Within HSE06 on r2SCAN geometries, an O atom (bonded to 2 In and 2 Zn; 1.77 Å from the defect) at interstitial H (charge +1; as a hydroxyl; nearest metals Zn at 2.4 Å, Zn at 2.4 Å, In at 2.7 Å, In at 2.7 Å and In at 2.7 Å) in reduced-density amorphous InGaZnO4 (ρ = 5.24 g cm⁻³) (remark: such values missed their lab check; a learned potential made the glass; the sign means little, as η is near 1) is found to have a quadrupole coupling C_Q of ¹⁷O of 1.58 MHz.